Calculated properties

β-Ga2O3 (C2/m), Pt on Ga's site, charge 0, spin 1/2, on the Ga site with 6 O at a mean 2.00 Å, about C1 symmetry, nucleus: Ga with 6 O at 1.89 to 2.11 Å, 3.1 Å from the atom with the most spin by hybrid DFT (HSE06) (remark: the isotropic part lacks core polarization) → principal ⁶⁹Ga hyperfine value (smallest in size) -21.6 MHz, principal ⁶⁹Ga hyperfine value (middle in size) -23.0 MHz, principal ⁶⁹Ga hyperfine value (largest in size) -23.8 MHz